Computed values

Within DFT (r2SCAN), the (11-1) surface of wolframite InTaO4 [P2/c] (ending in O over O and O, from the bulk band edges) is found to have an IP of 7.8 eV.